First-principles data

At the HSE06 level, C on O's site next to C on Si's site in alpha-quartz SiO2 (space group P3221) (charge -1, spin 1/2, about C1 symmetry, nucleus: O with 1 C at 1.42 Å and 1 Si at 1.61 Å, 2.41 Å from the atom with the most spin) (remark: this charge is never the stable one) shows an isotropic ¹⁷O hyperfine coupling a of -25.3 MHz, an axial ¹⁷O hyperfine coupling b (A∥ = a + 2b) of -2.76 MHz, a quadrupole coupling eQVzz/h of ¹⁷O of -9.97 MHz, a field-gradient asymmetry η of 0.24, a net spin on the atom (in its Voronoi cell) of 0.018 electrons and a net s spin on the atom (in its PAW sphere) of 0.003 electrons. According to HSE06, interstitial Ru in monoclinic HfO2 (space group P21/c) (charge +1, spin 1/2, about Ci symmetry, nucleus: O with 1 Ru at 2.06 Å and 3 Hf at 2.10 to 2.20 Å, 2.06 Å from the atom with the most spin, mean of 2 alike) has an isotropic ¹⁷O hyperfine coupling a of -2.25 MHz, an axial ¹⁷O hyperfine coupling b (A∥ = a + 2b) of -2.70 MHz, a quadrupole coupling eQVzz/h of ¹⁷O of -3.13 MHz, a field-gradient asymmetry η of 0.55, a net spin on the atom (in its Voronoi cell) of 0.011 electrons and a net p spin on the atom (in its PAW sphere) of 0.004 electrons.